The (001) surface of Na2Ba5In8Se5 (I4/mmm) was studied in r²SCAN, where its surface energy equals 0.24 J/m².
delafossite-type CuN2Ta was studied in r²SCAN, where its shear modulus equals 67 GPa and its Young's modulus equals 183 GPa.
The (102) surface of GaAl3Sb4 (I-42m) was studied in r²SCAN, where its ionization potential equals 5.00 eV.
Cs4SnSe4 (P-43n) was studied in r2SCAN+rVV10, where its density equals 4.22 g/cm³, its energy above competing phases equals -29 meV/atom and its cohesive energy equals 3.18 eV/atom.
Within r²SCAN, triclinic Ba3Cu2Ge2Li2MgS12Si (P1) is found to have a bulk modulus of 44 GPa.
tetragonal ordered Cd0.25Zn0.75Te (I-42m) was studied in r2SCAN+rVV10, where its shear modulus equals 21 GPa and its Young's modulus equals 56 GPa.
LiLa6Al3Se14 (P3) was studied in r²SCAN, where its energy of formation equals -1.91 eV per atom.
Within r2SCAN+rVV10, orthorhombic KO5Sc3 (Pnma) is found to have an energy of formation of -3.52 eV per atom.
Within r²SCAN, the (101) surface of NaBiS2 (Fdd2) is found to have a surface energy of 0.33 J/m².
Within r²SCAN, Fe3Ni (P4/nmm) is found to have an energy of formation of -0.02 eV per atom.
TlBO3 (R-3c) was studied in r2SCAN+rVV10, where its energy of formation equals -1.75 eV per atom.
Within HSE06 without dispersion (on r2SCAN+D4's structures), monoclinic Al2CuHO4 (P21/m) (scheme: MBD-FI, parts: layers) is found to have an exfoliation energy in HSE06 without a dispersion term of 77.0 meV/Å².